Calculated properties

[DFT-HSE06] stannite HgCu2SiTe4 (I-42m), Pt substitutional on Hg, 1 in every 4 substituted: calculated largest gap near EF = 0.314 eV, calculated E_gap (HOMO-LUMO) = 0.000 eV
[r2SCAN+D3(BJ)-ATM] SrLa2ZrO6 (R3), Ta substituting for Zr, 1 in 4: calculated largest gap near EF = 3.961 eV, calculated E_gap (HOMO-LUMO) = 0.722 eV